Calculated properties

formula  functional  remark  static k value
non-crystalline 23.4Al2O3·37.7SiO2·32.5GeO2·6.5Li2O  r2SCAN  a learned potential made the glass  6.15
non-crystalline 81.7SnO2·18.3In2O3  r2SCAN  a learned potential made the glass  15.0
non-crystalline 75HfO2·16.2Al2O3·8.8La2O3  r2SCAN  a learned potential made the glass  17.4
non-crystalline 83.3SiO2·12.5ZnO·4.2P2O5  r2SCAN  a learned potential made the glass  4.43
non-crystalline Si0.67Al0.33O0.976N0.573  r2SCAN  a learned potential made the glass  7.32
non-crystalline Si53N30H17 (at.%, mass density 2.178 g cm⁻³)  r2SCAN  a learned potential made the glass  8.73
non-crystalline Ge27Se66S7  r2SCAN  a learned potential made the glass  7.54
amorphous Zn71Al29 oxide  r2SCAN  a learned potential made the glass  11.2
amorphous Zr54Al23Sc23 oxide  r2SCAN  a learned potential made the glass  19.3
non-crystalline 44.9Al2O3·29GeO2·26.1SiO2  r2SCAN  a learned potential made the glass  8.04
non-crystalline Ge17As22Sb24S37  r2SCAN  a learned potential made the glass  18.6
non-crystalline 51ZnO·33SnO2·16MgO  r2SCAN  a learned potential made the glass  15.0
non-crystalline 66.7ZnO·30.8HfO2·2.6In2O3  r2SCAN  a learned potential made the glass  16.0
amorphous In78Al13Mg9 oxide  r2SCAN  a learned potential made the glass  14.1
non-crystalline Ge40Se52S8  r2SCAN  a learned potential made the glass  13.0
non-crystalline 49.4TiO2·12.4La2O3·22.5SiO2·15.7HfO2  r2SCAN  a learned potential made the glass  17.9
non-crystalline 34.2Al2O3·65.8CaO  r2SCAN  a learned potential made the glass  10.0
non-crystalline 62.6HfO2·25.7SiO2·11.7Al2O3  r2SCAN  a learned potential made the glass  13.5
amorphous Si65Ca26Zr9 oxynitride with 44% N  r2SCAN  a learned potential made the glass  9.75
non-crystalline B18C59H23 (at.%, mass density 2.281 g cm⁻³)  r2SCAN  a learned potential made the glass  10.8
non-crystalline hafnium aluminum oxynitride (Al/(Hf+Al) = 0.13, N/(N+O) = 0.35)  r2SCAN  a learned potential made the glass  21.7
amorphous Sn77Zn10Al8Ga5 oxide  r2SCAN  a learned potential made the glass  13.7
non-crystalline 70HfO2·30TiO2  r2SCAN  a learned potential made the glass  20.5
amorphous Ge25Se61S14  r2SCAN  a learned potential made the glass  7.13
non-crystalline 22.7In2O3·39.3SnO2·38ZnO  r2SCAN  a learned potential made the glass  15.2
amorphous Si71Mg24La5 oxynitride with 53% N  r2SCAN  a learned potential made the glass  8.89
non-crystalline As31Se69  r2SCAN  a learned potential made the glass  10.6
non-crystalline 57.1SiO2·21.4B2O3·21.4P2O5  r2SCAN  a learned potential made the glass  4.21
non-crystalline 63.9SnO2·19.7In2O3·16.3Ga2O3  r2SCAN  a learned potential made the glass  14.2
non-crystalline B49N21H30 (at.%, mass density 2.651 g cm⁻³)  r2SCAN  a learned potential made the glass  10.1
non-crystalline 71.8SnO2·10.5Al2O3·17.7SiO2  r2SCAN  a learned potential made the glass  11.7
non-crystalline 79Ta2O5·21La2O3  r2SCAN  a learned potential made the glass  19.2